| Compound | Case | Method | Remark | Quadrupole coupling C_Q of ¹⁷O [MHz] |
|---|---|---|---|---|
| amorphous phase of InGaZnO4 (270 K/ps quench) | O atom (bonded to 4 In; to 4 In and 1 Zn without the defect; 3.49 Å from the defect) at interstitial H (charge -1; as H on metal; nearest metals Zn at 1.6 Å, Zn at 1.8 Å, In at 2.7 Å, Zn at 3.2 Å and Zn at 3.6 Å) | LAK on r2SCAN geometries | such values missed their lab check; a learned potential made the glass; the structure isn't a minimum in HSE06; usually not the lowest form at this charge | 5.50 |